Calculated properties

Crystal; Theory; Remark; High-frequency relative permittivity ε∞ of the film normal to the interface
Co(0001) (P63/mmc) with a SrF2(111) (Fm-3m) overlayer; r2SCAN+rVV10; this method missed its lab check; 2.18
Ti(0001) (P63/mmc) with a HfO2(110) (Fm-3m) (distorted by relaxation) overlayer; r2SCAN+rVV10; this method missed its lab check; 4.78
Ni(110) (Fm-3m) with a Si2CN4(100) (Aea2) overlayer; r2SCAN+rVV10; this method missed its lab check; 2.89
P-1 HfZrO4(101) on Pm-3m NiAl(110); r2SCAN+rVV10; this method missed its lab check; 4.57
Ni(110) (Fm-3m) with an AlN(11-20) (P63mc) overlayer; r2SCAN+rVV10; this method missed its lab check; 4.20
Cu(100) (Fm-3m) with a SiO2(001) (I-42d) overlayer; r2SCAN+rVV10; this method missed its lab check; 2.21
R-3c Ga2O3(0001) on Im-3m W(111); r2SCAN+rVV10; this method missed its lab check; 3.99
P4/nmm LaOCl(001) on Fm-3m Al(100); r2SCAN+rVV10; this method missed its lab check; 3.95
monolayer HfSe2 with a SiO2(101) (P41212) overlayer, which rearranged; r2SCAN+rVV10; this method missed its lab check; 2.24
TaN(100) (Fm-3m) with a HfZrO4(001) (P21) overlayer; r2SCAN+rVV10; "carriers leaked into the film; this method missed its lab check"; 4.79
Ir(111) (Fm-3m) with a Si2CN4(100) (Aea2) overlayer; r2SCAN+rVV10; this method missed its lab check; 2.89
Co(10-11) (P63/mmc) with a TeO2(101) (P41212) overlayer; r2SCAN+rVV10; this method missed its lab check; 5.22
MoO2(001) (P42/mnm) with a ZrO2(001) (P42/nmc) overlayer; r2SCAN+rVV10; this method missed its lab check; 4.69
Al(110) (Fm-3m) with an YScO3(001) (Pnma) overlayer; r2SCAN+rVV10; this method missed its lab check; 4.43
P-3m1 Mg(OH)2(0001) on P63/mmc Ru(0001); r2SCAN+rVV10; this method missed its lab check; 2.56
R-3c AlF3(10-14) on Fm-3m Al(110); r2SCAN+rVV10; this method missed its lab check; 1.99
Pbca HfO2(010) on P42/mnm MoO2(100), which rearranged; r2SCAN+rVV10; this method missed its lab check; 4.88
Fm-3m ZrO2(110), distorted by relaxation, on Im-3m Nb(110); r2SCAN+rVV10; this method missed its lab check; 5.03
Fm-3m MgO(100) on graphene; r2SCAN+rVV10; this method missed its lab check; 3.02
MoN(11-20) (P63mc) with an AlN(11-20) (P63mc) overlayer; r2SCAN+rVV10; this method missed its lab check; 4.19
WSi2(001) (I4/mmm) with a ZrO2(100) (Pca21) overlayer; r2SCAN+rVV10; "carriers leaked into the film; this method missed its lab check"; 4.90
Al(111) (Fm-3m) with a ZrO2(210) (Pca21) overlayer; r2SCAN+rVV10; this method missed its lab check; 5.00
Co(10-11) (P63/mmc) with an AlGaN2(010) (Pmc21) overlayer; r2SCAN+rVV10; this method missed its lab check; 4.75
monolayer WSe2 with a LaOF(100) (P4/nmm) overlayer; r2SCAN+rVV10; this method missed its lab check; 3.55